Calculated properties

Ba2ZnWO6 (Fm-3m)
functional: r2SCAN, for its lowest face
surface energy: 0.96 J/m²
ionisation energy of the face: 5.79 eV

UB₆O₁₂ (#148)
functional: r2SCAN, for its lowest face
surface energy: 0.40 J/m²
ionisation energy of the face: 8.04 eV